Simulation summary

* AgZrLaN [Cmcm, no. 63], (100) in-plane biaxial strain of -2%: DFT (PBEsol) theoretical energy gap 0.00 eV
* Ga5In2P6Sb [R3m, no. 160]: hybrid DFT (HSE06) theoretical energy gap 0.76 eV
* SnMnS4 [P2/m, no. 10], magnetic moments reversed on every other (100) plane: rev-vdW-DF2 net spin moment 0.00 Bohr magnetons per atom
* PtCeSi [I41md, no. 109]: OFR2 volume 20.4 Å3/atom
* CoCu2Al4 [C2/m]: HISS volume 13.3 Å3/atom
* LiCoAs2O7 [C2]: PBE+U volume 11.9 Å3/atom
* GeBr4 [I-42m, no. 121], at 1.5 GPa: r2SCAN+D3(BJ) (remark: doubtful) hole effective mass (harmonic mean over directions) 1.570 m_0
* VPb2O4 [I4/mmm, no. 139]: optB86b-vdW density of electronic states g(E) within roughly 0.2 eV on either side of the Fermi level 0.308 states/eV per atom, spin polarization near EF 86.25 %, maximum local spin moment 0.919 Bohr magnetons